Calculated properties

Task: estimate the HSE06 (relaxed in HSE06) result for hydrogen interstitial (H_i) in low-density amorphous InGaZnO4, density 5.24 g/cc (number of atoms: 168, sample index: 8) (remark: a learned potential made the glass; the activation energy is too high, to judge by measurements).
Answer: minimax barrier for long-range diffusion starting at the lowest-energy site, charge state +1 1.62 eV

Task: estimate the HSE06 ΔSCF on r2SCAN+rVV10 geometries result for a surface O atom (bonded to H and 2 Al; donating an H bond to O; 2.5 Å below the adsorbate-free surface's top heavy atom) beside intact adsorbed GaMe3 on OH-terminated amorphous Al2O3 (7.2 OH nm⁻²) (adsorption density 0.90 nm⁻²) (remark: its lab check passed, but had no case like this; one small patch, and a learned potential made the glass; the surface is metastable, as it has a lower form; a bond of the surface opens).
Answer: O 1s core ionization energy (relative to the vacuum level of the surface with no adsorbate, calibrated using one experimental peak) 537.92 eV and O 1s core-level shift with respect to the substrate line 1.93 eV

Task: estimate the r2SCAN+rVV10 result for Dy-doped wurtzite GaN with Dy on 16.7% of cation sites (no applied stress, one quasirandom Ga40Dy8N48 supercell, single-domain homogeneous reversal by way of the h-BN-type structure) (remark: this method missed its lab check; real films switch at far lower fields).
Answer: intrinsic coercive field from the maximum slope of the switching path, forward 31.2 MV/cm and backward-switching intrinsic Ec, from the steepest gradient of the energy–polarization path 31.0 MV/cm

Q: What does hybrid DFT (HSE06) give for N on O's site next to N on O's site in bixbyite In2O3 (Ia-3) (charge +1, spin 1/2, about C2 symmetry, nucleus: O with 4 In at 2.12 to 2.27 Å, 3.28 Å from the atom with the most spin, mean of 2 alike)?
A: The ¹⁷O isotropic hyperfine coupling constant is -9.79 MHz, the anisotropic ¹⁷O hyperfine coupling constant b (A∥ = a + 2b) is -2.71 MHz, the eQV_zz/h at the ¹⁷O nucleus is -1.59 MHz, the nuclear quadrupole coupling asymmetry η is 0.26, the local spin population from Voronoi analysis is 0.015 electrons and the s contribution to the site's PAW-sphere spin magnetisation is 0.001 electrons.

Q: What does RPBE//rev-vdW-DF2 give for hydrogen adatom on NH-precovered iridium (111) (7.8 × 10¹⁴ NH per cm²) (simulation cell of 1.03 nm² in the surface plane) (remark: the same calculation in rev-vdW-DF2 missed its lab check on clean surfaces)?
A: The formation energy with H2(g) as the reference state is -0.19 eV and the change in adsorption energy relative to the clean surface (positive = weaker binding) is 0.18 eV.

Task: estimate the DFT (r2SCAN) result for a Zn atom (bonded to 4 O; 2.79 Å from the defect) at interstitial H (charge -1; as H on metal; nearest metals Zn at 1.6 Å, Ga at 2.4 Å, Zn at 2.8 Å, Zn at 2.9 Å and Zn at 3.0 Å) in a-InGaZnO (In:Ga:Zn = 1:3:6) (remark: not checked against measurements; a learned potential made the glass; usually not the lowest form at this charge; without the cell's charged background, about 0.2 eV higher per unit of positive charge; with the core hole its sign may differ).
Answer: initial-state Zn 1s core-level binding energy shift relative to the Zn average in the defect-free film -0.32 eV and Zn 1s binding energy shift in the initial-state approximation, relative to the same atom without the defect 0.00 eV

Task: estimate the HSE06 ΔSCF on r2SCAN geometries result for a Ge–P defect pair (GeSi–PSi) in alpha-quartz silica (P3221) (charge +1, atom: P with 4 O at 1.53 to 1.54 Å, part of the defect) (remark: such values missed their lab check, which had only other elements).
Answer: ΔEB(P 2p) relative to P_Si (q = +1) -0.15 eV

Q: What does r2SCAN+rVV10 on r2SCAN geometries give for an extra Na atom in amorphous MgAl2O4 (charge +1, Fermi level at mid-gap, mean over cells' lowest sites) (remark: not checked against measurements; a learned potential made the glass)?
A: The solution energy referenced to bulk Na is -1.71 eV and the solution energy with a gas-phase Na atom as reference is -2.84 eV.